DFT results

compound, symmetry, case, method, remark, result
β-Si₃N₄ (101̄0) surface without adsorbates, -, "surface N atom (bonded to 3 Si, and to Al of the adsorbate; 0.1 Å below the adsorbate-free surface's top heavy atom) beside reacted AlMe2Cl (split into CH3Al (on N), CH3 (on Si) and Cl (on Si)), adsorbed at an areal density of 0.76/nm²", r²SCAN+rVV10, other products may be lower, shortest bond length N-Si 1.79 Å; longest bond length N-Si 1.80 Å; bond length N-Al (to the adsorbate) 2.22 Å
Ti₅Si₃ (pentatitanium trisilicide), "P6₃/mcm, hexagonal", molybdenum in an interstitial position, DFT (r2SCAN), "not checked against measurements; a lower, disordered structure isn't counted; it pushes an atom of Si off its site", solution energy (against bulk Mo) 2.81 eV
reaction of SiH₂Cl₂ with Si₂H₆ to form SiH₃SiHCl₂ and SiH₄ in the gas phase, -, -, transition-state theory with Eckart tunneling on PW6B95-D3(BJ)//ωB97X-D3(BJ), not checked against measurements, "log10 of the rate constant in cm³ molecule⁻¹ s⁻¹ (100 °C, high-pressure limit) -47.2; log10 of the rate constant in cm³ molecule⁻¹ s⁻¹ (200 °C, high-pressure limit) -40.3; log10 of the rate constant in cm³ molecule⁻¹ s⁻¹ (300 °C, high-pressure limit) -35.8; log10 of the rate constant in cm³ molecule⁻¹ s⁻¹ (400 °C, high-pressure limit) -32.6"
InP (indium monophosphide), -, "boron in an interstitial position, +1 charge state, excluding phonon scattering by free carriers", HSE06 (partly with r²SCAN force constants) + T-matrix and Boltzmann transport, the same calculation in r2SCAN missed its lab check on dopants that give free carriers; the defect's scattering is probably a little low, lattice thermal conductivity at 300 K (1e17 defects/cm³) 70.5 W/(m K); lattice thermal conductivity at 300 K (1e18 defects/cm³) 63.1 W/(m K); lattice thermal conductivity at 300 K (1e19 defects/cm³) 43.0 W/(m K); lattice thermal conductivity at 300 K (1e20 defects/cm³) 22.2 W/(m K); lattice thermal conductivity at 300 K (1e21 defects/cm³) 10.2 W/(m K)
the aqueous equilibrium [Ga(H2PO4)(H2O)5]²⁺ + H2PO4⁻ ⇌ [Ga(H2PO4)2(H2O)4]⁺ + H2O, -, "ligand, in any protonation state: phosphate", LC-ωPBE-D3(BJ)/SMD//B3LYP-D4 with no outer waters, the same calculation in ωB97M-V/SMD missed its lab check; the method's mean absolute error on like measurements is 8.8 log units, log10 of the binding constant at 25 °C 10.9
added oxygen atom in amorphous W₃₆Si₁₄N₅₀, -, averaged over structural models, r²SCAN on a learned potential's geometries, a learned potential made the glass, mean hop length along the easiest endless path 1.6 Å
C (carbon), "Fd3̄m, cubic", "hydrogen–vacancy defect pair (Hᵢ–V_C), minimum-energy configuration at every charge state", hybrid DFT (HSE06), -, "change in formation energy at a hydrostatic volume change of -1.5% (charge -1, Fermi level at the valence band top) 87 meV; change in formation energy at a hydrostatic volume change of +1.5% (charge -1, Fermi level at the valence band top) -95 meV; change in formation energy at -2% biaxial strain in the (001) plane in the most favourable orientation (charge -1, Fermi level at the valence band top) 6 meV; change in formation energy at +2% biaxial strain in the (001) plane in the most favourable orientation (charge -1, Fermi level at the valence band top) -523 meV; change in formation energy at -1% strain under uniaxial stress along [110] in the most favourable orientation (charge -1, Fermi level at the valence band top) -38 meV; change in formation energy at +1% strain under uniaxial stress along [110] in the most favourable orientation (charge -1, Fermi level at the valence band top) -151 meV"
an adlayer of atomic Al on Al/Ir-terminated IrAl(110), -, 1.02 nm² cell, rev-vdW-DF2, not checked against measurements; lies above a mixture of thinner and denser layers in rev-vdW-DF2, "mean formation energy per adsorbate (5.9 per nm², against Al(s)) -0.59 eV; mean formation energy per adsorbate (7.8 per nm², against Al(s)) -0.51 eV"
otherwise H-passivated Ge(110) surface, -, "reaction H2O(g) → OH* + H* (dissociative adsorption) at two bonded surface atoms (bare Ge and bare Ge), 1.36 nm² slab cell", transition-state theory on HSE06-D3(BJ)//r²SCAN+rVV10, r2SCAN+rVV10 missed its lab check on barriers, "log10 of the rate of crossing the barrier in s⁻¹ (from the gas at 1 Torr, per free site, 300 °C) -2.3; log10 of the rate of crossing the barrier in s⁻¹ (from the gas at 1 Torr, per free site, 400 °C) -1.6; log10 of the rate of crossing the barrier in s⁻¹ (from the gas at 1 Torr, per free site, 500 °C) -1.1; log10 of the rate constant of crossing the barrier in s⁻¹ (from the adsorbed state, 300 °C) 3.1; log10 of the rate constant of crossing the barrier in s⁻¹ (from the adsorbed state, 400 °C) 4.5; log10 of the rate constant of crossing the barrier in s⁻¹ (from the adsorbed state, 500 °C) 5.5"
amorphous In-Ga-Zn oxide (In:Ga:Zn = 3:2:1), -, "O atom (neighbours Ga at 1.83 Å (which has 2 O), Ga at 1.90 Å (4 O), In at 2.12 Å (5 O); 2.72 Å from the defect) at an O vacancy holding one H (charge 0; as H on metal; the missing O was bonded to 2 In and 1 Ga; nearest metals Ga at 1.9 Å, In at 2.0 Å, In at 2.3 Å, Ga at 3.3 Å and Zn at 3.4 Å)", DFT (r2SCAN), a learned potential made the glass; it may ionize in a larger cell; this form is never the stable one in HSE06, net s spin on the atom (in its PAW sphere) 0.005 electrons; net p spin on the atom (in its PAW sphere) 0.038 electrons
prereaction complex for the ligand exchange RuCl₄(g) + SiH₃N(CH₃)₂(g) → Ru(N(CH₃)₂)Cl₃(g) + SiH₃Cl(g), -, singlet spin state, r²SCAN-D4//ωB97X-D3(BJ), not checked against measurements; a ground state's spin is unsure, enthalpy at 298 K relative to the separated reactants -79.5 kJ/mol
a-In₂O₃, -, "O atom (neighbours In at 2.16 Å (which has 5 O), In at 2.16 Å (5 O), In at 2.23 Å (5 O), In at 2.28 Å (5 O); 2.29 Å from the defect) at an O vacancy (charge +2; the missing O was bonded to 4 In; nearest metals In at 2.2 Å, In at 2.4 Å, In at 2.4 Å, In at 2.7 Å and In at 4.0 Å)", r²SCAN with a full core hole, such values missed their lab check; a learned potential made the glass, shift of the onset of the O K-edge absorption (relative to the same atom without the defect) 0.14 eV; shift of the centroid of the O K-edge absorption (relative to the same atom without the defect) -0.29 eV